Compound & System & Method & Mean length of the stretching bonds [Å] & Cartesian force constant between the bond's two atoms (along the bond) [eV/Å²] \\
\hline
hydroxylated α-cristobalite SiO$_{2}$(101) (single silanols, 4.9 OH/nm²) & band of the Si-O stretch of OH bonded to Hf and Si (one mode per cell) at the reacting site before the step O-HfI3* + H2O → O-HfI2(OH)* + HI (earlier: HfI4 binds at O-H and loses I as HI), cell covering 1.6 square nanometres & r²SCAN+rVV10 & 1.679 & 18.0 \\